{"compound": "HfTaW2Si4C8", "space_group": "Cm", "method": "OFR2", "N(E) within ~0.4 eV of E_F [states/eV per atom]": 0.320}
{"compound": "cubic ZrN", "system": "Ru_Zr defect, dopant: Ru, 6.25%", "method": "GGA-PBEsol", "N(E) within ~0.4 eV of E_F [states/eV per atom]": 0.376}
{"compound": "La2RhPtP2", "space_group": "P3m1", "system": "V_Rh[0] defect, 54-atom simulation cell", "method": "mBEEF", "N(E) within ~0.4 eV of E_F [states/eV per atom]": 0.373}
{"compound": "Ta2Te3", "system": "Cl_Te defect (site 2 of 3) in a sheet, 1/18 substitution", "method": "r²SCAN", "N(E) within ~0.4 eV of E_F [states/eV per atom]": 0.376}
{"compound": "FrCoBr3", "space_group": "P63/mmc", "method": "GGA-PBEsol", "N(E) within ~0.4 eV of E_F [states/eV per atom]": 0.731, "electron spin polarization in an energy window around E_F [%]": -68.76, "maximum local spin moment [Bohr magnetons]": 2.377}
{"compound": "Ir4Ni5", "space_group": "I4/mmm", "method": "GGA-PBEsol", "N(E) within ~0.4 eV of E_F [states/eV per atom]": 1.456}
{"compound": "Ca6MgGa", "space_group": "I4/mmm", "system": "Ca_i[0] defect, 32-atom simulation cell", "method": "r²SCAN", "remark": "doubtful: a label or description may not fit the structure that was computed", "N(E) within ~0.4 eV of E_F [states/eV per atom]": 0.860}
{"compound": "HfZr2W3N6", "space_group": "P3", "method": "GGA-PBEsol", "N(E) within ~0.4 eV of E_F [states/eV per atom]": 0.167, "mixing energy relative to HfWN2 and ZrWN2 in the P-6 structure [meV/atom]": -0.674}
{"compound": "CaF2-type NiSi2", "system": "Pb_Ni defect, 1/16 substitution", "method": "r²SCAN", "N(E) within ~0.4 eV of E_F [states/eV per atom]": 0.331}
{"compound": "La2Ir4CuGa3", "space_group": "P-4m2", "system": "V_Ir[0] defect (site 1 of 3), 30-atom simulation cell", "method": "optB88-vdW", "N(E) within ~0.4 eV of E_F [states/eV per atom]": 0.494}
{"compound": "MoPt9Cu2", "space_group": "P4/mmm", "method": "r²SCAN", "N(E) within ~0.4 eV of E_F [states/eV per atom]": 0.922}
{"compound": "WMo8Pt3", "space_group": "P2/m", "system": "V_Pt[0] defect (next to 10 Mo and 2 W), 24-atom simulation cell", "method": "SG4", "N(E) within ~0.4 eV of E_F [states/eV per atom]": 0.918}